Calculated properties

| crystal | case | theory | remark | result |
|---|---|---|---|---|
| subsurface interstitial B under the Rh(100) surface | 1.7 B atoms/nm², most stable site 2.15 to 4.3 Å deep | RPBE on rescaled rev-vdW-DF2 geometries | the same calculation in rev-vdW-DF2 missed its lab check on pure metals | E_abs(B) vs. BH3(g) − 3/2 H2(g) (exothermic if < 0) -1.17 eV; E_rel with respect to B_ads 0.93 eV |
| subsurface interstitial F under the Si/Ti-terminated Ti5Si3(0001) surface | 2.1 F atoms/nm², most stable site up to 2.15 Å deep | rev-vdW-DF2 | this method missed its lab check on pure metals; not fully relaxed | absorption energy E_abs of F referenced to HF(g) − 1/2 H2(g) (negative when exothermic) -1.25 eV |
| S at a subsurface interstitial site of FM Ni(100) | areal sulfur concentration 1.8 nm⁻², lowest-energy configuration with the atom 2.15–4.3 Å below the surface | BEEF-vdW on rescaled rev-vdW-DF2 geometries | the same calculation in rev-vdW-DF2 missed its lab check on pure metals; a host atom moved far off its site | energy of absorption of sulfur with respect to gaseous H2S minus H2 (negative when exothermic) 1.49 eV; E_rel with respect to S_ads 3.98 eV |
| oxygen interstitial in the subsurface region of Ir(100) | most stable subsurface site within 2.15 Å of the surface, 1.7 O per nm² | RPBE on rescaled rev-vdW-DF2 geometries | the same calculation in rev-vdW-DF2 missed its lab check on pure metals; the real surface reconstructs, unlike this one | energy of absorption of oxygen with respect to gaseous H2O minus H2 (negative when exothermic) 4.08 eV; E_rel with respect to O_ads 3.36 eV |